Simulation summary

According to r2SCAN meta-GGA, RbCr2PaO8 [#12] has a rate of change of the band gap with pressure of -3.4 meV/GPa, a computed derivative of the band gap with respect to ln V of 0.08 eV, a computed derivative of the smallest direct gap with respect to ln V of -0.03 eV, a log-log slope of magnetic moment versus volume of 0.02 and a bulk modulus of 23.2 GPa.